We ran optB88-vdW on Sn<sub>4</sub>P<sub>7</sub>N (R3, no. 146) and found that its density of states N(E) averaged over approximately E<sub>F</sub> ± 0.4 eV is 0.262 states/eV per atom.
We ran HISS+SOC on RuPd<sub>3</sub> (Pm-3m, no. 221) and found that its theoretical energy band gap is 0.00 eV.
When SrLaNaSSe2 (Cmcm) is calculated with PET-OMat-S (machine-learned potential), the atomic volume is 27.9 A^3/atom.
We ran PBEsol on Mg<sub>3</sub>ZnSi<sub>2</sub>O<sub>8</sub> (R-3m, no. 166) and found that its orientationally averaged refractive index in the long-wavelength limit is 1.829 and its birefringence (n<sub>e</sub> − n<sub>o</sub>) is -0.032.
When B5P2As2Sb (R3m) is calculated with MACE-MPA-0 (machine-learned potential), the Hill-averaged shear modulus G<sub>H</sub> is 68.40 GPa, the Hill-averaged Young's modulus is 178.3 GPa, the elastic stiffness coefficient c<sub>11</sub> is 242.9 GPa, the elastic stiffness coefficient c<sub>12</sub> is 96.39 GPa, the elastic stiffness coefficient c<sub>13</sub> is 95.56 GPa and the elastic stiffness coefficient c<sub>33</sub> is 304.0 GPa.
We ran r2SCAN+rVV10 on Ru<sub>2</sub>CuAl (P4mm, no. 99) (constrained to the Ag<sub>2</sub>CuAl lattice) and found that its density of states N(E) averaged over approximately E<sub>F</sub> ± 0.2 eV is 0.573 states/eV per atom and its average v<sub>F</sub> is 1.971 10⁵ m/s.
When ordered ZnS<sub>0.2</sub>Se<sub>0.8</sub> (R3m, no. 160) ((11-20) biaxial strain, ε = -2.4%) is calculated with PBEsol (remark: without LO-TO splitting), the highest optical phonon frequency at Γ is 329 cm^-1.
We ran vdW-DF on RbScSe<sub>2</sub> (R-3m, no. 166) and found that its elastic stiffness coefficient c<sub>13</sub> is 22.40 GPa, its elastic stiffness coefficient c<sub>33</sub> is 76.63 GPa, its elastic stiffness coefficient c<sub>44</sub> is 25.63 GPa, its Poisson's ratio from the Hill-averaged bulk and shear moduli is 0.239, its longitudinal acoustic velocity (polycrystalline average) is 4.239 km/s and its v<sub>t</sub> (polycrystal) is 2.482 km/s.
When Hg<sub>2</sub>MnZnS<sub>2</sub>Se<sub>2</sub> (P1, no. 1) is calculated with OFR2, the largest local magnetic moment (spin contribution) is 4.258 μ_B.
When K<sub>3</sub>TaSe<sub>3</sub>S (Cm, no. 8) is calculated with r2SCAN, the atomic volume is 32.7 A^3/atom.
When ordered Mg<sub>0.5</sub>Zn<sub>0.5</sub>S (P-4m2, no. 115) ((001) biaxial strain, ε = +2%) is calculated with DD-r2SCANH, the theoretical min. direct gap is 4.329 eV.
When CuCNSe (P6<sub>3</sub>mc, no. 186) is calculated with LDA, the mean clamped-ion dielectric constant is 4.969, the orientationally averaged refractive index in the long-wavelength limit is 2.229 and the birefringence (n<sub>e</sub> − n<sub>o</sub>) is 0.393.
When W<sub>2</sub>V<sub>3</sub> (Fmmm, no. 69) is calculated with PBEsol, the density of states N(E) averaged over approximately E<sub>F</sub> ± 0.2 eV is 0.987 states/eV per atom, the Hill-averaged shear modulus G<sub>H</sub> is 89.24 GPa, the Hill-averaged Young's modulus is 238.6 GPa, the Poisson's ratio from the Hill-averaged bulk and shear moduli is 0.337, the longitudinal acoustic velocity (polycrystalline average) is 5.435 km/s and the v<sub>t</sub> (polycrystal) is 2.698 km/s.
We ran PBEsol on Mn<sub>8</sub>B<sub>3</sub>C (P422, no. 89) and found that its v<sub>t</sub> (polycrystal) is 4.586 km/s and its Debye temperature from elastic wave velocities is 749.7 K.
When Ta5V (Cmmm) (+1.5% biaxial strain in the (010) plane) is calculated with r2SCAN, the longest Ta–X distance (X = first-shell neighbor) is 3.408 Å and the ε<sub>zz</sub> (z normal to the (010) plane) is -1.788 %.
We ran PBEsol on InAlPAs (R3m) (-0.5% biaxial strain in the (0001) plane) (remark: without LO-TO splitting) and found that its highest optical phonon frequency at Γ is 415 cm^-1.